{"formula": "gaseous IrHF", "case": "name: fluorohydridoiridium", "xc": "ωB97M-V//ωB97X-D3(BJ)", "Ir(6s) character of the attached electron's orbital at the anion's equilibrium geometry [%]": 53, "Ir(5d) character of the attached electron's orbital at the anion's equilibrium geometry [%]": 44, "root-mean-square orbital radius r_rms of the excess electron (relaxed anion) [Å]": 1.6}
{"formula": "gaseous Ir(EtCp)", "case": "name: (ethylcyclopentadienyl)iridium", "xc": "ωB97M-V//ωB97X-D3(BJ)", "Ir(6s) character of the attached electron's orbital at the anion's equilibrium geometry [%]": 69, "Ir(5d) character of the attached electron's orbital at the anion's equilibrium geometry [%]": 7, "C(2p) character of the attached electron's orbital at the anion's equilibrium geometry [%]": 7, "excess-electron orbital weight outside the occupied free-atom shells (relaxed anion) [%]": 16, "root-mean-square orbital radius r_rms of the excess electron (relaxed anion) [Å]": 2.1}